First-principles data

r2SCAN+rVV10 run on C₁₂H₁₂F₃NO₃S in P1 finished: me* along a = 2.9 m₀
r2SCAN run on Th₂CuAcN₄ in Cmcm finished: me* along a = 0.82 m₀, conduction-band effective mass along b = 1.6 m₀, electron effective mass along c = 2.6 m₀
r2SCAN+U run on Co₄HoBaO₇ in Cmc2₁ finished: me* along a = 8.2 m₀, electron effective mass along c = 15 m₀
r2SCAN+rVV10 run on AlSr₂GeP in P2₁/m finished: conduction-band effective mass along b = 0.35 m₀, effective electron mass at 17° to the [101] direction = 0.41 m₀, effective electron mass at 4° to the [101̄] direction = 1.6 m₀
r2SCAN+U run on V₂HfO₆ in Cm finished: electron effective mass me* at 5° from c = 3.0 m₀, conduction-band effective mass along b = 4.6 m₀, me* at 5° from the (100) plane normal = 7.6 m₀
r2SCAN+U run on KCrCO₇P in P2₁ finished: conduction-band effective mass along b = 2.9 m₀, me* at 2° from the (100) plane normal = 37 m₀
r2SCAN+rVV10 run on C₁₈H₁₄N₂O₄Zn in C2/c finished: me* at 10° from the (100) plane normal = 3.8 m₀, conduction-band effective mass along b = 8.4 m₀, electron effective mass me* at 10° from c = 15 m₀
r2SCAN+rVV10 run on Ga2S3 in I41md finished: in-plane electron effective mass m*ab = 0.49 m₀, electron effective mass along c = 0.55 m₀
r2SCAN+U run on PbFe3O(PO4)3 in P21/m finished: conduction-band effective mass along b = 1.5 m₀
r2SCAN+rVV10 run on C8H14N6S2Zn in P-1 finished: electron effective mass along a direction 16° from [100] = 1.8 m₀, electron effective mass me* at 11° from c = 5.5 m₀, me* at 11° from the (010) plane normal = 24 m₀
r2SCAN run on AgKS₂O₇ in P1̄ finished: electron effective mass along a direction 3° from [100] = 0.47 m₀, electron effective mass at 10° from the b axis = 0.63 m₀, electron effective mass perpendicular to the ab plane = 1.1 m₀
r2SCAN run on K2LiAl3F12 in R-3m finished: in-plane electron effective mass m*ab = 0.60 m₀, electron effective mass along c = 0.61 m₀